DFT results

Formula, Symmetry, Case, Functional, Remark, Result
bare Ru(0001), -, "reaction Ru(tmm)(CO)3 → Ru(tmm)(CO)2* + CO* (Ru(tmm)(CO)3 = tricarbonyl(trimethylenemethane)ruthenium) at a full inhibitor layer of C6H6 (bound by C6H6 → C6H6*; 2.5 per nm²), less one molecule per cell,, 1.57 nm² cell, gas at 10 Pa", transition-state theory on optB88-vdW//r2SCAN+rVV10, not checked against measurements; with estimated vibrations, "Arrhenius activation energy of the reaction from the adsorbed state (250 °C) 0.12 eV; log10 of the rate constant of the reaction from the adsorbed state in s⁻¹ (250 °C) 11.9; log10 of the reverse rate constant in s⁻¹ (250 °C) 9.1; log10 of the forward rate per site in s⁻¹, ignoring the reverse reaction (250 °C) 4.2"
W substituting for Al at the Σ3 (111)[11̄0] symmetric tilt grain boundary in RhAl with the CsCl structure, -, "solute at its minimum-energy site, area per solute 0.61 nm²", DFT (r2SCAN), -, shortest W-Al distance from the solute 2.45 Å; shortest W-Rh distance from the solute 2.56 Å; Voronoi volume of the W solute 14.0 Å³
a-InGaZnO₄ cooled at a rate of 3 × 10¹² K/s, -, "Ga atom (bonded to 5 O at 1.83 to 2.23 Å), sample 7, generated by quenching, no defect introduced", LAK on r2SCAN geometries, such values missed their lab check; a learned potential made the glass, quadrupole coupling C_Q of ⁷¹Ga -23.0 MHz
alpha-Al₂O₃, -, "P incorporated on the O sublattice, charge state q = 0, spin S = 1/2, defect density 1×10²⁰ cm⁻³", PBEsol (partly with r2SCAN force constants) + T-matrix and Boltzmann transport, the same calculation in r2SCAN missed its lab check; leaves out scattering by the defect's spin or reorientation, mean phonon-defect scattering rate from the force-constant change alone (2 THz) 1.4 ns⁻¹; mean phonon-defect scattering rate from the force-constant change alone (3 THz) 8.4 ns⁻¹; mean phonon-defect scattering rate from the force-constant change alone (4 THz) 40 ns⁻¹; mean phonon-defect scattering rate from the force-constant change alone (6 THz) 190 ns⁻¹; mean phonon-defect scattering rate from the force-constant change alone (8 THz) 170 ns⁻¹; mean phonon-defect scattering rate from the force-constant change alone (12 THz) 190 ns⁻¹
monoclinic HfO₂, -, "defect pair of N incorporated on the O sublattice and N incorporated on the O sublattice, charge +3, spin 1/2, on the O site with 3 Hf at a mean 2.08 Å and the O site with 3 Hf at a mean 2.08 Å, about C1 symmetry, nucleus: O with 4 Hf at 2.14 to 2.24 Å, 2.6 Å from the atom with the most spin", r2SCAN on HSE06 geometries, in a test radical the isotropic part was over 25% off the all-electron value, isotropic ¹⁷O hyperfine coupling a -3.68 MHz; axial ¹⁷O hyperfine coupling b (A∥ = a + 2b) -1.61 MHz
amorphous indium gallium zinc oxide with an atomic ratio of In:Ga:Zn = 3:2:1, -, "In atom (neighbours O at 2.06, 2.10, 2.11, 2.14 and 2.24 Å; nearest metal Ga at 2.98 Å; 6.04 Å from the defect) at an O vacancy holding one H (charge 0; as H on metal; the missing O was bonded to 2 In, 1 Ga and 1 Zn; nearest metals Ga at 1.9 Å, In at 2.4 Å, Zn at 2.5 Å, In at 2.6 Å and In at 3.6 Å)", LAK on r2SCAN geometries, a learned potential made the glass; it may ionize in a larger cell; this form is never the stable one in HSE06, net s spin on the atom (in its PAW sphere) 0.001 electrons; net p spin on the atom (in its PAW sphere) 0.000 electrons; net d spin on the atom (in its PAW sphere) 0.000 electrons
the gas-phase dissociative ionization e⁻ + CdH → Cd + H⁺ + 2 e⁻, -, -, ωB97M-V//ωB97X-D3(BJ), not checked against measurements, thermochemical threshold energy at 0 K 14.27 eV
gas-phase dissociative electron attachment e⁻ + c-C4HF7 → c-C4F7 + H⁻, -, parent molecule: heptafluorocyclobutane, r2SCAN-D4//ωB97X-D3(BJ), not checked against measurements, thermochemical threshold energy at 0 K 3.27 eV
Au3 cluster adsorbed on monolayer WSe₂, -, "most stable cluster geometry obtained, surface reaction not included", rev-vdW-DF2, the same calculation in r2SCAN+rVV10 missed its lab check, binding energy per atom against isolated adatoms (positive if bound) 0.95 eV; energy to detach one atom as an isolated adatom 0.99 eV; energy per atom relative to the bulk metal 1.56 eV; binding energy per atom against free atoms (positive if bound) 1.81 eV
gas-phase reaction HfCl3(OMe) → HfCl2(OMe) + Cl, -, -, PBE0-D3(BJ), not checked against measurements, bond dissociation enthalpy at 298 K 505.2 kJ/mol; reaction entropy at 298 K and 1 bar 155 J/(mol K)
Co single atom on a free-standing 1H-MoTe₂ monolayer with a single O-for-Te substitution in the top Te layer, -, "in its adsorbed configuration, reached from the upper face", r2SCAN+rVV10, this method missed its lab check, height above the sheet's mid-plane 0.60 Å
α-cristobalite SiO₂(101) terminated by 4.9 non-geminal single silanol groups per nm², -, "reaction O-MoCl4* + BH3 → O-MoHCl3* + BH2Cl (ligand swap with a co-reactant; following O-H* + MoCl5 → O-MoCl4* + HCl; the grafted Mo is bonded to one O of the surface), 1.63 nm² surface cell", RPBE//r2SCAN+rVV10, not checked against measurements, "activation barrier (from the adsorbed state) 0.74 eV; transition-state energy (relative to the separated reactants) 0.26 eV; reverse barrier (from the adsorbed products) 0.33 eV; overall barrier (largest rise from any state to a later one, desorption included) 0.74 eV"
single gas-phase pair of neutral Nb and Hg atoms, -, "lowest electronic state found, relative to the separated-atom limit", scalar-relativistic ωB97M-V, not checked against measurements, interaction energy (2.4 Å apart) 0.472 eV; interaction energy (2.6 Å apart) -0.058 eV; interaction energy (2.8 Å apart) -0.243 eV
SiI₃OH* → SiI₂OH* + I* on the Si-terminated tetragonal MoSi₂(112) surface, -, -, RPBE//rev-vdW-DF2, not checked against measurements, reaction energy (each species adsorbed separately) -1.29 eV
gaseous TiEtCl3, -, name: trichloro(ethyl)titanium, ωB97M-V//ωB97X-D3(BJ), -, change in the cation's energy on relaxing from the neutral's geometry -0.78 eV; change in the anion's energy on relaxing from the neutral's geometry -0.51 eV
gaseous La(vinyl)Cl2, -, name: dichloro(vinyl)lanthanum, ωB97M-V without VV10//ωB97X-D3(BJ), -, dipole moment 4.14 D
the gas-phase dissociation GeOI2⁺ → GeI2⁺ + O, -, -, ωB97M-V//ωB97X-D3(BJ), not checked against measurements, dissociation energy at 0 K 2.92 eV
the fcc Ir(111) / about 20 Å of melt-quenched TaN / fcc Ir(111) junction, -, "mean of 3 small samples, listed from the bottom up, close-packed rows parallel, the two leads aligned", DFT (r2SCAN), this method missed its lab check; a learned potential made the glass, rigid work of separation (at the weakest rigid cut) 3.85 J/m²; relaxed work of separation (at the weakest rigid cut) 3.56 J/m²
amorphous indium gallium zinc oxide with an atomic ratio of In:Ga:Zn = 4:2:3, -, "O atom (bonded to 3 In and 1 Zn; 3.96 Å from the defect) at an O vacancy (charge +2; the missing O was bonded to 2 In, 1 Ga and 1 Zn; nearest metals Zn at 2.0 Å, In at 2.2 Å, Ga at 2.3 Å, In at 2.6 Å and Zn at 3.1 Å)", DFT (r2SCAN), such values missed their lab check; a learned potential made the glass, quadrupole coupling C_Q of ¹⁷O -3.74 MHz; field-gradient asymmetry η 0.20
orthorhombic Si₂Zr, Cmcm, "Si vacancy, Wyckoff 4c site of Si, shortest interatomic distance 2.39 Å (to Si)", RPBE + dilute-defect thermodynamics, not checked against measurements, effective formation energy at low temperature (stoichiometric crystal) 0.98 eV
gaseous AlH2(iBu), -, name: dihydrido(isobutyl)aluminium, binary-encounter-Bethe (BEB) theory on Hartree-Fock orbitals with an ωB97M-V threshold, not checked against measurements, total electron-impact ionization cross section at 10 eV 0.0540 Å²; total electron-impact ionization cross section at 12 eV 0.477 Å²; total electron-impact ionization cross section at 15 eV 1.95 Å²; total electron-impact ionization cross section at 20 eV 5.48 Å²; total electron-impact ionization cross section at 30 eV 10.4 Å²; total electron-impact ionization cross section at 50 eV 14.1 Å²
4H-CSi, -, "defect pair of the H interstitial and the O interstitial, 4H polytype, charge -1, Cs symmetry, local vibrational mode: the highest of 4, mainly a stretch of Si-H", PBEsol at r2SCAN's lattice, the structure may be metastable in r2SCAN, harmonic wavenumber 2046 cm-1
H₃O⁺-mediated Al–N bond hydrolysis in Al(OH)₂(H₂O)–NHAl(OH)₂(H₂O) (AlN cluster model) in aqueous solution, -, "explicit solvation by 3 extra waters, 1 molar etchant, hydrolytic mechanism", DLPNO-CCSD(T)/CBS//B3LYP-D4 plus ωB97M-V/SMD solvation, "this method missed its lab check; includes the metal's uptake of water; the metal may hold too few waters; forms with a further bridge, which can be much lower, were left out", "Gibbs energy of the reactant complex relative to the separated reactants (25 °C) -25.7 kJ/mol; Gibbs energy of the transition state relative to the separated reactants (Al-N breaks, 25 °C) 38.6 kJ/mol; Gibbs energy of the product complex relative to the separated reactants (25 °C) -58.5 kJ/mol"
otherwise H-covered Si(110), -, "band of the antisymmetric Si-H stretch of SiH3 bonded to Ge (2 modes per cell) at the reacting site after the step Si2H6(g) → SiH3* + SiH3* (at two bonded surface atoms (bare Ge and bare Ge)), 1.3 nm² cell", DFT-PBEsol, not checked against measurements; the product may have lower forms, "infrared intensity (per cell, field normal to the surface) 4.8 km/mol"
the gas-phase reaction [BH2(NEtMe)]2 → 2 BH2(NEtMe), -, -, PBE0-D3(BJ), not checked against measurements, dissociation enthalpy at 298 K 88.6 kJ/mol; reaction entropy at 298 K and 1 bar 225 J/(mol K)
gas-phase dissociative ionization e⁻ + MoCl4(PMe3) → MoCl4⁺ + PMe3 + 2 e⁻, -, -, PBE0-D3(BJ)//ωB97X-D3(BJ), not checked against measurements, thermochemical threshold energy at 0 K 10.33 eV
cubic CTi, Fm3̄m, "random distribution of Si on the Ti sublattice, 12.0 defects per 100 lattice sites, i.e. 24% of the Ti sublattice, static lattice, directionally averaged", r2SCAN + Kubo-Greenwood on PBEsol geometries, "not checked against measurements; over 15% unsure, as the sampled cells differ; the extrapolation to zero broadening is over 20% unsure; the cells have too few levels near the Fermi level for a sure extrapolation", residual resistivity 38.2 μΩ cm; residual resistivity per defect concentration 3.2 μΩ cm per % of sites
ScI₃* + AlI₂* → AlI₃* + ScI₂* on Al₃Sc(111) (Al/Sc termination), -, -, harmonic transition-state theory on r2SCAN+rVV10//rev-vdW-DF2, "the same calculation in rev-vdW-DF2 missed its lab check on barriers; the barrier may be too low, as DFT didn't follow the whole path; a lower minimum lies just before the saddle", "log10 of the forward rate constant in s⁻¹ (200 °C, per site at unit coverages) 5.3; log10 of the forward rate constant in s⁻¹ (300 °C, per site at unit coverages) 6.8; log10 of the forward rate constant in s⁻¹ (400 °C, per site at unit coverages) 7.8"
CH₃CHC(O)CHCHCHC* + O* → CH₃CHC(O)CCHCHC* + OH* step on the (111) surface of Ir, -, -, optB88-vdW//rev-vdW-DF2, not checked against measurements, reaction energy (each species adsorbed separately) 0.44 eV
GaSb, -, B incorporated on the Sb sublattice, r2SCAN+rVV10, -, Bader charge of the B atom (defect charge -2) -0.65 e
Ca_Pb at the 180° (100) domain wall in tetragonal PbTiO₃, -, "film lattice parameters a and b pinned to SrTiO₃, defect charge 0, on site (0, 0, 0) of the non-polar prototype cell, one defect in every 65 Å² of wall plane, wall held planar throughout its motion", PBEsol on r2SCAN+rVV10 geometries, not checked against measurements, barrier for the wall to step through the defect (easier direction) 0.308 eV; barrier for the wall to step through the defect (harder direction) 0.360 eV; highest overall climb for the wall to pass the defect (easier direction) 0.362 eV; highest overall climb for the wall to pass the defect (harder direction) 0.363 eV; barrier for the same area of wall without the defect 0.317 eV
amorphous indium gallium zinc oxide with an atomic ratio of In:Ga:Zn = 2:1:1, -, "Ga atom (bonded to 4 O; 3.47 Å from the defect) at an O vacancy holding one H (charge +1; as H on metal; the missing O was bonded to 3 In and 1 Zn; nearest metals In at 1.9 Å, In at 2.2 Å, In at 2.3 Å, Ga at 3.5 Å and Zn at 3.5 Å)", DFT (r2SCAN), "not checked against measurements; a learned potential made the glass; includes a lasting rearrangement of the glass; without the cell's charged background, about 0.2 eV higher per unit of positive charge; with the core hole its sign may differ", initial-state Ga 1s binding-energy shift (relative to its element's mean in the defect-free film) -0.43 eV; initial-state Ga 1s binding-energy shift (relative to the same atom without the defect) -0.03 eV